DFT results

rhombohedral Sc3S2 (R-3m), (10-10) biaxial strain, ε∥ = -4.5%, ε⊥ = 0
functional: r²SCAN
average nearest-neighbor distance ⟨dNN⟩: 2.505 Å
minimum distance from Sc to its nearest neighbors: 2.504 Å
longest Sc–neighbour distance in the first coordination sphere: 2.553 Å

rhombohedral Co2Sb3 (R-3c), lattice fixed to that of Mo2Sb3
functional: GGA-PBEsol
average nearest-neighbor distance ⟨dNN⟩: 2.568 Å
Co-site bond length averaged over the 6 nearest neighbours: 2.649 Å

MgLaNi2Al2 (P-3m1), on the lattice of MgLaNi2Ga2
functional: r²SCAN
average nearest-neighbor distance ⟨dNN⟩: 2.594 Å
Al-site bond length averaged over the 4 nearest neighbours: 2.447 Å

trigonal Nb5WC3N3 (P3m1), (10-10) biaxial strain, ε∥ = -2.25%, ε⊥ = 0
functional: r²SCAN
average nearest-neighbor distance ⟨dNN⟩: 2.175 Å
minimum distance from W to its nearest neighbors: 2.143 Å
longest W–neighbour distance in the first coordination sphere: 2.195 Å

YWAs3 (P21/m), -1.5% biaxial strain in the (001) plane, other dimensions held
functional: r²SCAN
average nearest-neighbor distance ⟨dNN⟩: 2.484 Å
minimum distance from W to its nearest neighbors: 2.354 Å
longest W–neighbour distance in the first coordination sphere: 2.613 Å

tetragonal YTaGe (I4/mmm), lattice fixed to that of YZrGe
functional: r²SCAN
average nearest-neighbor distance ⟨dNN⟩: 2.909 Å
Ta-site bond length averaged over the 8 nearest neighbours: 2.891 Å

tetragonal MnMo (P4/nmm), lattice fixed to that of MnCr
functional: GGA-PBEsol
average nearest-neighbor distance ⟨dNN⟩: 2.358 Å
Mo-site bond length averaged over the 14 nearest neighbours: 2.604 Å

tetragonal In2GaAl2As5 (I-4m2), lattice fixed to that of In2GaAl2Sb5
functional: r²SCAN
average nearest-neighbor distance ⟨dNN⟩: 2.721 Å
As-site bond length averaged over the 4 nearest neighbours: 2.739 Å

tetragonal In2GaBP4 (I-42m), lattice fixed to that of In2GaBAs4
functional: r²SCAN
average nearest-neighbor distance ⟨dNN⟩: 2.291 Å
mean distance between the P site and its first-shell neighbors: 2.111 Å

Ti2NbVO8 (P2/m), +1.5% biaxial strain in the (001) plane, other dimensions held
functional: r²SCAN
average nearest-neighbor distance ⟨dNN⟩: 1.938 Å
minimum distance from V to its nearest neighbors: 2.012 Å
longest V–neighbour distance in the first coordination sphere: 2.032 Å

tetragonal Ba3Tb2O5Cl2 (I4/mmm), (110) biaxial strain, ε∥ = +2.4%, ε⊥ = 0
functional: GGA-PBEsol
average nearest-neighbor distance ⟨dNN⟩: 2.500 Å
minimum distance from Tb to its nearest neighbors: 2.149 Å
longest Tb–neighbour distance in the first coordination sphere: 2.245 Å

trigonal Mn2Pt3Zn (P-3m1), lattice fixed to that of Mn2Co3Zn
functional: r²SCAN
average nearest-neighbor distance ⟨dNN⟩: 2.479 Å
mean distance between the Pt site and its first-shell neighbors: 2.616 Å

tetragonal FeCoNi2 (I4/mmm), (001) biaxial strain, ε∥ = +2.4%, ε⊥ = 0
functional: r²SCAN
average nearest-neighbor distance ⟨dNN⟩: 2.521 Å
minimum distance from Ni to its nearest neighbors: 2.521 Å
longest Ni–neighbour distance in the first coordination sphere: 2.527 Å

rhombohedral VB2 (R-3m), lattice fixed to that of CrB2
functional: r²SCAN
average nearest-neighbor distance ⟨dNN⟩: 1.840 Å
V-site bond length averaged over the 10 nearest neighbours: 2.194 Å

B11 TiCu, [110], [001] shear strain component = +0.75%
functional: r²SCAN
average nearest-neighbor distance ⟨dNN⟩: 2.570 Å
minimum distance from Ti to its nearest neighbors: 2.612 Å
longest Ti–neighbour distance in the first coordination sphere: 3.147 Å

bromellite (BeO), [11-20], [1-100] shear strain component = +3.6%
functional: HSE06
average nearest-neighbor distance ⟨dNN⟩: 1.631 Å
minimum distance from O to its nearest neighbors: 1.631 Å
longest O–neighbour distance in the first coordination sphere: 1.652 Å

tetragonal Mo5Pd (P4/mmm), lattice fixed to that of Ta5Pd
functional: r²SCAN
average nearest-neighbor distance ⟨dNN⟩: 2.796 Å
Mo-site bond length averaged over the 14 nearest neighbours: 3.017 Å

MgPb3Sn2Se6 (P3m1), +2% uniaxial strain along [11-20], other dimensions held
functional: r²SCAN
average nearest-neighbor distance ⟨dNN⟩: 2.975 Å
minimum distance from Se to its nearest neighbors: 2.809 Å
longest Se–neighbour distance in the first coordination sphere: 3.121 Å

alpha-NbO2 (I4_1/a), [001], [110] shear strain component = +1.2%
functional: HSE06
average nearest-neighbor distance ⟨dNN⟩: 1.947 Å
minimum distance from Nb to its nearest neighbors: 1.912 Å
longest Nb–neighbour distance in the first coordination sphere: 2.173 Å

hexagonal UFeGa (P-62m), +2.4% strain along the [0001] axis, no transverse cell relaxation
functional: GGA-PBEsol
average nearest-neighbor distance ⟨dNN⟩: 2.586 Å
minimum distance from Fe to its nearest neighbors: 2.515 Å
longest Fe–neighbour distance in the first coordination sphere: 2.776 Å

monoclinic SnPt2SSe5 (Cm), lattice fixed to that of TiPt2SSe5
functional: r²SCAN+D3(BJ)
average nearest-neighbor distance ⟨dNN⟩: 2.471 Å
Sn-site bond length averaged over the 6 nearest neighbours: 2.607 Å

orthorhombic Ga4BPAs4 (Imm2), (100) biaxial strain, ε∥ = +2%, ε⊥ = 0
functional: HSE06
average nearest-neighbor distance ⟨dNN⟩: 2.369 Å
minimum distance from Ga to its nearest neighbors: 2.405 Å
longest Ga–neighbour distance in the first coordination sphere: 2.455 Å

monoclinic C5H4N2O2 (P2_1/m), -3% strain along the [010] axis, no transverse cell relaxation
functional: HSE06+D3
average nearest-neighbor distance ⟨dNN⟩: 1.153 Å
minimum distance from N to its nearest neighbors: 1.322 Å
longest N–neighbour distance in the first coordination sphere: 1.332 Å

triclinic C8H6N2O2Te4 (P-1), (010) biaxial strain, ε∥ = +3%, ε⊥ = 0
functional: r²SCAN+D3(BJ)
average nearest-neighbor distance ⟨dNN⟩: 1.363 Å
minimum distance from Te to its nearest neighbors: 2.033 Å
longest Te–neighbour distance in the first coordination sphere: 2.094 Å